Simulation summary

At the r²SCAN+U+rVV10 level, NiSn(OH)6 (R3) shows a ρ_calc of 4.10 g/cm3 and an energy above the convex hull of competing phases of 13 meV/atom.

At the DFT (r2SCAN) level, MoFeB3 (Cmcm) shows a ρ_calc of 7.26 g/cm3, an energy above the convex hull of competing phases of 77 meV/atom, an atomisation energy per atom of 6.07 eV atom⁻¹ and a density of states at the Fermi level of 0.27 per eV per atom.

According to r²SCAN+U, LiMnGe2O6 (No. 15) has a ρ_calc of 4.69 g/cm3 and an energy above the convex hull of competing phases of 22 meV/atom.

At the r²SCAN+rVV10 level, LuCl2F (No. 194) shows a ρ_calc of 5.39 g/cm3, an energy above the convex hull of competing phases of 43 meV/atom and an atomisation energy per atom of 5.18 eV atom⁻¹.